{"compound": "MnCuSn", "space_group": "I4mm", "system": "at 8 GPa", "method": "PBEsol+SOC", "total magnetic moment per atom [Bohr magnetons per atom]": 1.04}
{"compound": "monoclinic TiMn2S6", "space_group": "C2/m", "system": "under 2 GPa", "method": "r2SCAN-L", "total magnetic moment per atom [Bohr magnetons per atom]": 0.64}
{"compound": "Cr2OSBr2", "space_group": "Pmmn", "system": "at 0.5 GPa", "method": "PBE0", "total magnetic moment per atom [Bohr magnetons per atom]": 1.00}
{"compound": "orthorhombic MnFe2Pd2Ni7", "space_group": "Pmm2", "system": "-1.5% equibiaxial strain in (001)", "method": "rMS-RPBEl", "total magnetic moment per atom [Bohr magnetons per atom]": 1.27}
{"compound": "hexagonal MnFe", "space_group": "P6mm", "method": "PBEsol", "remark": "doubtful", "total magnetic moment per atom [Bohr magnetons per atom]": 0.14}
{"compound": "tetragonal W2CoPt2Ni", "space_group": "P4mm", "method": "PBEsol", "total magnetic moment per atom [Bohr magnetons per atom]": 0.34}
{"compound": "SrFeBi2O6", "space_group": "R3", "method": "HSE06", "total magnetic moment per atom [Bohr magnetons per atom]": 0.40}
{"compound": "monoclinic Co3RuAl2", "space_group": "Cm", "system": "same cell size and shape as Co3NiAl2", "method": "PBEsol", "total magnetic moment per atom [Bohr magnetons per atom]": 0.11}